DFT results

r2SCAN meta-GGA predicts that AcScGeO5 in C2/c, #15 has an E_f of -3.1 eV per atom.